DFT results

- reduced-density amorphous InGaZnO4 (ρ = 5.53 g cm⁻³), Zn atom (bonded to 4 O; 3.65 Å from the defect) at interstitial H (charge -1; as a hydroxyl; nearest metals Zn at 2.4 Å, Zn at 2.6 Å, In at 2.8 Å, Zn at 3.2 Å and In at 3.3 Å): LAK on r2SCAN geometries (remark: such values missed their lab check; a learned potential made the glass; metals trap two of the electrons, and in HSE06 such forms are almost never as stable as charge +1) C_Q(⁶⁷Zn) -15.2 MHz